DFT results

| compound | symmetry | system | theory | remark | effective mass of electrons [m_e] | experiment |
|---|---|---|---|---|---|---|
| AuTaCl$_{6}$ (gold tantalum chloride) | R$\bar{3}$ | - | r2SCAN meta-GGA | - | 0.86 | - |
| SiCl$_{3}$ | R$\bar{3}$ | - | HLE17 | - | 2.21 | - |
| ZrFe2Ge | Fm-3m | - | HSE06 hybrid DFT | doubtful | 1.80 | - |
| Be$_{2}$PN$_{3}$ | Cmc2$_{1}$ | - | MVS | - | 0.54 | - |
| CsSrCaO$_{6}$Cl | R3 | - | r2SCAN meta-GGA | - | 0.81 | - |
| C$_{6}$H$_{23}$N$_{3}$NiO$_{7}$Se | P$\bar{1}$ | - | r²SCAN+rVV10 | - | 3.39 | - |
| Hf$_{5}$SSe$_{9}$ | P3m1 | - | r2SCAN meta-GGA | - | 0.50 | - |
| scrutinyite-type SnO$_{2}$ | - | ε$_{biax}$ = -4.5% in the (100) plane, all other strains zero | SCAN | - | 0.24 | unstrained SnO2 (P42/mnm): electron mass 0.3 m_e (density-of-states) |
| Tl$_{2}$CdTiS$_{4}$ (thallium cadmium titanium sulfide) | I$\bar{4}$2m | - | GLLB-SC | - | 0.37 | - |
| Ga2SbPAs2 | Imm2 | - | AK13 | doubtful: the gap is so narrow that the bands may be inverted | 0.22 | - |
| La$_{3}$YLu$_{2}$O$_{9}$ (lanthanum yttrium lutetium oxide) | P3m1 | ε$_{biax}$ = -3% in the (10$\bar{1}$0) plane, all other strains zero | DFT (PBEsol) | - | 1.73 | - |
| Cd5Mg2STe6 | Cm | - | DFT (PBEsol) | - | 0.10 | - |
| C$_{10}$H$_{2}$I$_{2}$O$_{2}$S$_{2}$ | P2$_{1}$/c | P = 4.5 GPa | r²SCAN+D4 | doubtful | 2.57 | - |
| Xe | P6$_{3}$/mmc | P = 4 GPa | r²SCAN+D3(BJ) | doubtful | 0.31 | - |
| LaAlSe$_{3}$ (lanthanum aluminum selenide) | R$\bar{3}$c | - | MS1 | - | 0.74 | - |
| CdHgZn$_{6}$Te$_{8}$ (cadmium mercury zinc telluride) | Cm | - | DFT (PBEsol) | - | 0.06 | - |
| C$_{14}$H$_{12}$Br$_{4}$ | P$\bar{1}$ | P = 1.5 GPa | DFT-LDA | - | 0.96 | - |
| Ag$_{4}$SiGeS$_{6}$ | Cm | P = 6 GPa | TPSS | - | 0.28 | - |
| SrMoO$_{4}$ (strontium molybdenum oxide) | I4$_{1}$/a | P = 16 GPa | TASK | - | 3.37 | - |
| ZrSiO$_{4}$ | Cmmm | - | mBJ | - | 0.73 | - |
| NaNbS$_{2}$ (sodium niobium sulfide) | P$\bar{6}$m2 | (0001) plane strained biaxially by -2% | DFT-LDA | - | 0.47 | - |
| C$_{8}$H$_{18}$N$_{4}$O$_{6}$ | P2$_{1}$/c | P = 0.5 GPa | N12 | - | 4.96 | - |
| Cs3MnO4 | I-42m | on the lattice of Cs3ReO4 | HSE06 hybrid DFT | doubtful | 1.92 | - |
| Tl4HClBr2 | P2/m | - | HSE06 hybrid DFT | - | 0.25 | - |